Computed values

Within HSE03+SOC, ordered Sc2Se1.5S0.5Te (C2) ((010) in-plane biaxial strain of +2%) is found to have a calculated energy band gap of 1.29 eV.
VMoSi2 (Pmm2) was studied in DFT-LDA (remark: doubtful: it includes the strain energy of another functional's geometry), where its formation energy from the elements equals -0.33 eV atom⁻¹.
Ga6AlP3As4 (R3m) was studied in r2SCAN meta-GGA, where its unit-cell edge length a equals 3.942 Å, its c-axis lattice parameter equals 67.64 Å, its density equals 4.585 g/cm^3 and its average distance from each atom to its closest neighbor equals 2.399 Å.
Within HISS, Ti2CuAl3 (Cmmm) is found to have a frequency of the lowest Γ-point optical mode (negative values denote imaginary frequencies) of 137.9 1/cm.